Simulation summary

formula; space group; case; functional; remark; result
Pca2_1 Hf₀.₅Zr₀.₅O₂ (110) slab in vacuum (8 cation layers); -; polar axis along c, alternating Hf and Zr planes, 5 H₂O adsorbed per 37 Å² surface cell on each side; r2SCAN on r2SCAN+rVV10 geometries; not checked against measurements; "energy above the monoclinic bulk (space group P21/c), with H₂O referenced to the free molecule at 0 K -205.3 meV per cation; ΔE_bulk of the parent phase relative to the m-phase (P21/c) 55.3 meV per cation"
Rh5Ge3; Pbam; r2SCAN structure, axes c < a < b; r²SCAN; -; "(ρ₀λ)_a, constant mean free path 18.9 ×10⁻¹⁶ Ω m²; resistivity–mean free path product for transport along b, constant-λ approximation 28.9 ×10⁻¹⁶ Ω m²; resistivity–mean free path product for transport along c, constant-λ approximation 15.8 ×10⁻¹⁶ Ω m²; ρ·λ (constant-MFP model, with ρ taken as 3/Tr σ) 19.9 ×10⁻¹⁶ Ω m²"